Calculated properties

## Na2HfF6 (space group P21/c)
r2SCAN results
formation energy: -3.7 eV per atom

## Co2 Cs1 P2 (space group I4/mmm, No. 139)
r2SCAN results
formation energy: -0.6 eV per atom

## CsCd2As2 (space group I4/mmm)
r2SCAN results
formation energy: -0.4 eV per atom

## Ba1 Eu1 O4 Si1 (space group Pnma, No. 62)
r2SCAN results
formation energy: -3.2 eV per atom

## C2 Cl1 La2 (space group C2/c, No. 15)
r2SCAN+rVV10 results
formation energy: -1.2 eV per atom

## FeSbTe (space group P21/c), no spin
r2SCAN results
formation energy: 0.0 eV per atom

## Ca1 Li1 P1 (space group Pnma, No. 62)
r2SCAN results
formation energy: -1.2 eV per atom

## In3 Li2 (space group P4/m, No. 83)
r2SCAN results
formation energy: -0.3 eV per atom